Computed values

clean GaP(110), reaction SbH3(g) → SbH2* + H* (dissociative adsorption; SbH2 goes to the Ga atom and H to the P atom) at two bonded surface atoms (bare Ga and bare P), 1.25 nm² cell / r2SCAN+rVV10 / zero-point energy correction to the activation barrier from the adsorbed state: -0.09 eV / ΔZPE (separated reactants → transition state): -0.03 eV / ΔE_ZPE for reactant adsorption before reaction: 0.06 eV / zero-point-energy change from the separated reactants to the product: 0.07 eV
gas-phase dissociative ionization e⁻ + GaCl3(SMe2) → GaCl3 + Me2S⁺ + 2 e⁻ / CCSD(T)//ωB97X-D3(BJ) (remark: not checked against measurements) / thermochemical threshold E_th(0 K): 9.80 eV
aqueous reduction reaction [TiF3(OH)2]⁻ + H2O + H⁺ + e⁻ ⟶ [TiF3(OH)(H2O)2]⁻ / ωB97M-V/SMD//B3LYP-D4 with 12 explicit outer waters (remark: the method's mean absolute error on like measurements is 0.19 V) / standard electrode potential vs SHE: 0.18 V
polar orthorhombic (Pca21) HfO2 with Mg on 6.25% of the cation sites and Ta on 12.5% of the cation sites, stress-free, one quasi-random Hf26Ta4Mg2O64 cell, uniform polarization reversal with the polar and spacer layers swapping roles / HSE06 on r2SCAN+rVV10 geometries / computed bandgap energy (at the transition state): 5.5 eV
BAs (space group F-43m), C on As's site at the As core of the 30° Shockley partial, Burgers vector 1/6⟨112⟩, line along ⟨110⟩, glide plane (111), core structure: glide set, with its core atoms paired along the line, one defect per 13.5 Å of line / HSE06 on r2SCAN geometries (remark: not checked against measurements) / thermodynamically stable defect charge state at the core, midgap Fermi level: -1 e / most stable charge state in the bulk with the Fermi level at mid-gap: -1 e
pristine Pt(111), ordered monolayer of the phosphonic acid C4H11O3P (R-PO(OH)2 → RPO3H* + ½ H2, R = butyl), 3.75 molecules/nm², 1 per cell / BEEF-vdW on rev-vdW-DF2 geometries (remark: this kind of calculation missed its lab check; such changes were mostly too negative) / work function shift ΔΦ on coating: -1.62 eV
superlattice of alternating (111) layers of rock-salt SrO and BaO, alternating slabs of 3 and 1 cation planes, no applied stress, R-3m, pseudocubic basis (a ≤ b ≤ c) / DFT (PBEsol) (remark: not checked against measurements) / length of lattice vector a: 5.217 Å / b: 5.217 Å / length of lattice vector c: 5.217 Å / formula-unit volume: 35.49 Å3 / largest departure of a unit-cell angle from 90°: 0.2 deg
O at an interstitial site in amorphous Ga-Zn oxide (Ga:Zn = 1:2 at. ratio), charge -2, as an oxide ion, with O bonded to Ga at 1.81 Å, Zn at 1.92 Å, Zn at 1.94 Å / r2SCAN meta-GGA (remark: a learned potential made the glass) / highest harmonic vibrational frequency of the defect atoms (host fixed): 714 1/cm / QTAIM charge of that O atom: -1.31 e
reaction HfHCpCl* → HfH(Cp)* + Cl* on Hf/N-terminated HfN(100) / harmonic transition-state theory on RPBE//rev-vdW-DF2 / log10 k_fwd (s⁻¹) at 200 °C: 3.3 / log10 k_fwd (s⁻¹) at 300 °C: 4.9 / log10 k_fwd (s⁻¹) at 400 °C: 6.1 / log10 of the reverse rate constant in s⁻¹ at 300 °C, per site at unit coverages: 6.9
hydroxylated monoclinic HfO2(-111) surface with terminal and bridging OH densities of 2.3 and 2.3 nm⁻², respectively, reaction Cr(CO)6 → Cr(CO)5* + CO (neutral ligand's displacement), 1.31 nm² supercell / transition-state theory on rev-vdW-DF2//r2SCAN+rVV10 (remark: not checked against measurements; a more strongly bound state lies off this path; the barrier may be largely the molecule's release from another site) / log10 of the rate coefficient in s⁻¹ for crossing the barrier out of the adsorbed state at 100 °C: -6.7 / log10 of the rate coefficient in s⁻¹ for crossing the barrier out of the adsorbed state at 200 °C: -2.3 / log10 of the rate coefficient in s⁻¹ for crossing the barrier out of the adsorbed state at 300 °C: 0.6 / log10 of the rate coefficient in s⁻¹ for crossing the barrier out of the adsorbed state at 400 °C: 2.6
Cl elimination from adsorbed RhCl3 to adsorbed RhCl2 on Si-terminated RhSi(011) (MnP-type, lattice axes b < a < c) carrying 20.2 Rh/nm², supercell area of 1.58 nm² / r2SCAN+rVV10//rev-vdW-DF2 (remark: the same calculation in rev-vdW-DF2 missed its lab check on clean surfaces' barriers; an adsorbed state may be short-lived; it may split as it lands; the saddle is mainly another motion than the bond's breaking) / energy barrier for the surface reaction from the adsorbed initial state: 0.23 eV
the gas-phase dissociation Si(NEtMe)(OMe)2 → Si(OMe)2 + NEtMe / CCSD(T)//ωB97X-D3(BJ) (remark: not checked against measurements) / BDE(0 K): 1.94 eV